Calculated properties

monoclinic HfO2 (P21/c), interstitial Ir, net spin 1 μB at charge +2 and 0 μB at charge +1 / DD-r²SCAN (remark: the host also self-traps holes; such values missed their lab check) / vertical emission energy if radiative (hole capture at charge +1) 1.90 eV / vertical photoionization energy (hole release from charge +2) 3.86 eV